Within SCAN, Pb2Ru2O5 (P4/mmm) is found to have a DOS within ~0.2 eV of E_F of 0.670 states/eV per atom. Within PBEsol, tetragonal ordered Ba0.5Ca0.5NbO3 (#123) (remark: doubtful) is found to have a DOS within ~0.2 eV of E_F of 0.243 states/eV per atom.